DFT results

The nearest metal to an H on metal at an O vacancy holding one H (charge +1) in amorphous In-Zn oxide (In:Zn = 2:1) was studied in HSE06 on r²SCAN geometries (remark: such values missed their lab check, which had only other elements; a learned potential made the glass; some sites aren't minima in HSE06; some sites include a lasting rearrangement of the glass), where its average absolute ¹¹⁵In quadrupole coupling constant C_Q over 17 sites occupied by In equals 213 MHz, its unsigned quadrupolar coupling C_Q of the ¹¹⁵In nucleus, lowest value among 17 sites where the species is In equals 122 MHz, its ¹¹⁵In C_Q magnitude (max. of 17 In sites) equals 366 MHz, its ¹¹⁵In C_Q magnitude std. dev. (1σ, 17 In sites) equals 61 MHz, its mean absolute value of C_Q(In-115) over the 12 sites bonded to 4 O plus 1 H equals 204 MHz and its mean absolute value of C_Q(In-115) over the 5 sites bonded to 5 O plus 1 H equals 235 MHz.
Within r2SCAN, a metal with a share of the trapped electrons at an O vacancy (charge 0) in amorphous In-Ga oxide (In:Ga = 1:1) (remark: such values missed their lab check, which had only other elements; a learned potential made the glass; some sites may ionize in a larger cell; some sites aren't minima in HSE06; some sites include a lasting rearrangement of the glass) is found to have an average absolute ¹¹⁵In quadrupole coupling constant C_Q over 31 sites occupied by In of 255 MHz, an unsigned quadrupolar coupling C_Q of the ¹¹⁵In nucleus, lowest value among 31 sites where the species is In of 46 MHz, a ¹¹⁵In C_Q magnitude (max. of 31 In sites) of 406 MHz, a ¹¹⁵In C_Q magnitude std. dev. (1σ, 31 In sites) of 83 MHz, a mean magnitude of the ¹¹⁵In quadrupolar coupling constant C_Q over the 4 sites coordinated by 3 O of 280 MHz and a mean magnitude of the ¹¹⁵In quadrupolar coupling constant C_Q over the 20 sites coordinated by 4 O of 268 MHz.